DFT results

When In$_{2}$Sc$_{2}$YN$_{5}$ in Cm, No. 8 (biaxial ε$_{∥}$ = +2%, (001) plane) is calculated with GGA-PBEsol, the electron effective mass is 0.50 m₀. We ran WC on A15 vanadium-gallium and found that its net magnetic moment μ is 0.0 μB per atom. When ZrHfCaPbO$_{6}$ in F$\bar{4}$3m, No. 216 is calculated with r2SCAN meta-GGA, the atomic volume is 14 Å³ per atom. When La$_{2}$Ge in P6$_{3}$/mmc, No. 194 is calculated with PET-OMat-S (machine-learned potential), the atomic volume is 28 Å³ per atom. When ordered InGa$_{0.5}$Al$_{0.5}$O$_{3}$ in P$\bar{6}$m2, No. 187 is calculated with GGA-PBEsol, the electron effective mass is 0.25 m₀. When ordered Cd$_{0.625}$Hg$_{0.375}$Te in Pm, No. 6 (biaxial ε$_{∥}$ = -1.5%, (010) plane) is calculated with Stillinger-Weber (force field), the strain energy per atom is 3.396 meV atom⁻¹ and the average of the two in-plane principal stresses (tension taken as positive) is -1.077 GPa. When ordered W$_{0.25}$Mo$_{0.75}$S$_{1.5}$Se$_{0.5}$ in Cm, No. 8 is calculated with r2SCAN+D3(BJ), the computed E$_{g}$^dir is 1.566 eV. We ran GGA-PBEsol on Be2Zn3S4Se in R3m and found that its bulk modulus is 80 GPa.